Simulation summary

When Sr2ZnF2 (I4/mmm) is calculated with r2SCAN, the mass density is 4.06 g/cm³, the formation energy with respect to competing phases is 115 meV/atom, the E_coh per atom is 3.87 eV per atom and the DOS(EF) is 0.39 per eV per atom.
We ran r2SCAN on BaCu (P63/mmc, #194) and found that its mass density is 4.65 g/cm³, its E_coh per atom is 3.01 eV per atom and its DOS(EF) is 0.53 per eV per atom.
When Os4GeSi3 (P4/mmm, #123) is calculated with PBEsol, the mass density is 14.73 g/cm³, the formation energy with respect to competing phases is 62 meV/atom and the DOS(EF) is 0.18 per eV per atom.
When Sr3Be4Si4B4O21 (P21, #4) is calculated with r2SCAN, the mass density is 3.71 g/cm³, the formation energy with respect to competing phases is 18 meV/atom and the E_coh per atom is 6.45 eV per atom.
We ran r2SCAN on Sc2TeO6 (scandium tellurate) (P42/mnm, #136) and found that its mass density is 4.90 g/cm³, its formation energy with respect to competing phases is 11 meV/atom and its E_coh per atom is 5.73 eV per atom.
When Hf7Te2S (R-3m, #166) is calculated with r2SCAN, the mass density is 11.57 g/cm³, the formation energy with respect to competing phases is 124 meV/atom, the E_coh per atom is 5.83 eV per atom and the DOS(EF) is 0.38 per eV per atom.
We ran r2SCAN on Ti20Ge9Sb3 (Pm) and found that its mass density is 6.13 g/cm³, its formation energy with respect to competing phases is 31 meV/atom, its E_coh per atom is 4.94 eV per atom and its DOS(EF) is 0.68 per eV per atom.
We ran r2SCAN on Tl2Ba2Mg11Sb2F34 (P-1, #2) and found that its mass density is 4.54 g/cm³, its formation energy with respect to competing phases is 36 meV/atom and its E_coh per atom is 4.71 eV per atom.
We ran r2SCAN on ThCoGe (Pnma, #62) and found that its mass density is 10.49 g/cm³, its formation energy with respect to competing phases is 51 meV/atom, its E_coh per atom is 5.40 eV per atom and its DOS(EF) is 0.16 per eV per atom.
We ran r2SCAN+D4 on MgHfTe2Br2 (P-3m1, #164) and found that its mass density is 5.74 g/cm³, its formation energy with respect to competing phases is 12 meV/atom and its DOS(EF) is 0.11 per eV per atom.
We ran r2SCAN on CuAu3Ga4Al4 (P-43m, #215) and found that its mass density is 8.21 g/cm³, its formation energy with respect to competing phases is 17 meV/atom, its E_coh per atom is 3.62 eV per atom and its DOS(EF) is 0.28 per eV per atom.
When Mg4Pt3H5 (I4mm) is calculated with r2SCAN, the mass density is 8.48 g/cm³, the formation energy with respect to competing phases is 28 meV/atom, the E_coh per atom is 3.52 eV per atom and the DOS(EF) is 0.15 per eV per atom.
We ran r2SCAN on Pd5BH4 (C2/m, #12) and found that its mass density is 9.26 g/cm³, its formation energy with respect to competing phases is 37 meV/atom, its E_coh per atom is 3.72 eV per atom and its DOS(EF) is 0.22 per eV per atom.
When Ca4Nd2Sn2CO (P4/mmm, #123) is calculated with r2SCAN, the mass density is 4.87 g/cm³, the formation energy with respect to competing phases is 23 meV/atom and the DOS(EF) is 0.08 per eV per atom.
We ran r2SCAN+rVV10 on MgGaGeAs3 (Cc, #9) and found that its mass density is 4.54 g/cm³, its formation energy with respect to competing phases is 27 meV/atom and its E_coh per atom is 3.37 eV per atom.
When Cs2Au3 (Immm, #71) is calculated with r2SCAN+rVV10, the mass density is 8.13 g/cm³, the formation energy with respect to competing phases is 56 meV/atom, the E_coh per atom is 2.83 eV per atom and the DOS(EF) is 0.13 per eV per atom.
When Zr5NbN5H2 (R3m, #160) is calculated with r2SCAN, the mass density is 7.13 g/cm³, the formation energy with respect to competing phases is 38 meV/atom, the E_coh per atom is 6.41 eV per atom and the DOS(EF) is 0.34 per eV per atom.
When ZnGeO3 (Pnma) is calculated with r2SCAN, the mass density is 6.67 g/cm³, the formation energy with respect to competing phases is 100 meV/atom and the E_coh per atom is 4.45 eV per atom.
When CoAu2AlO4 (P2/m, #10) is calculated with r2SCAN, the mass density is 10.23 g/cm³, the formation energy with respect to competing phases is 5 meV/atom and the E_coh per atom is 4.80 eV per atom.
When CaPdSi3 (I4mm, #107) is calculated with r2SCAN, the mass density is 4.36 g/cm³, the formation energy with respect to competing phases is 45 meV/atom, the E_coh per atom is 4.56 eV per atom and the DOS(EF) is 0.29 per eV per atom.
When MgFeP2O7 (P-1, #2) is calculated with r2SCAN+U, the mass density is 3.48 g/cm³ and the formation energy with respect to competing phases is -3 meV/atom.
When CuGaAl (F-43m, #216) is calculated with r2SCAN, the mass density is 5.70 g/cm³, the formation energy with respect to competing phases is -7 meV/atom, the E_coh per atom is 3.61 eV per atom and the DOS(EF) is 0.25 per eV per atom.
When TlCu2SbSe4 (P3121, #152) is calculated with r2SCAN+rVV10, the mass density is 6.25 g/cm³, the formation energy with respect to competing phases is 76 meV/atom and the E_coh per atom is 3.24 eV per atom.
When ZnBe7O8 (P3m1, #156) is calculated with r2SCAN, the mass density is 3.58 g/cm³, the formation energy with respect to competing phases is 65 meV/atom and the E_coh per atom is 5.92 eV per atom.
We ran r2SCAN+rVV10 on BaBeI4 (Pnma) and found that its mass density is 4.48 g/cm³, its formation energy with respect to competing phases is 36 meV/atom and its E_coh per atom is 3.30 eV per atom.
We ran r2SCAN on MgW3O8 (P-1, #2) and found that its mass density is 8.86 g/cm³, its formation energy with respect to competing phases is 51 meV/atom, its E_coh per atom is 6.36 eV per atom and its DOS(EF) is 0.19 per eV per atom.
When K6(XeO6)(O2) (P-1, #2) is calculated with r2SCAN, the mass density is 3.11 g/cm³, the formation energy with respect to competing phases is 113 meV/atom and the E_coh per atom is 2.76 eV per atom.
We ran r2SCAN on RbK3Mg2Sb2 (P4mm) and found that its mass density is 2.44 g/cm³, its formation energy with respect to competing phases is 40 meV/atom, its E_coh per atom is 2.00 eV per atom and its DOS(EF) is 0.19 per eV per atom.
We ran r2SCAN+U on Be15Cr2O18 (P-31m) and found that its mass density is 3.40 g/cm³ and its formation energy with respect to competing phases is 45 meV/atom.
We ran r2SCAN on Mg2TaN3 (Cmc21, #36) and found that its mass density is 5.72 g/cm³, its formation energy with respect to competing phases is 58 meV/atom and its E_coh per atom is 5.55 eV per atom.
We ran r2SCAN+rVV10 on Cs4BeBi2 (R-3m, #166) and found that its mass density is 4.44 g/cm³ and its E_coh per atom is 2.16 eV per atom.
When Ca4ZrN3 (P21/m, #11) is calculated with r2SCAN, the mass density is 3.13 g/cm³, the formation energy with respect to competing phases is 46 meV/atom, the E_coh per atom is 4.72 eV per atom and the DOS(EF) is 0.27 per eV per atom.